Calculated properties

WMoO6 (Cmm2) by GGA-PBE => volume 14.4 Å³ per atom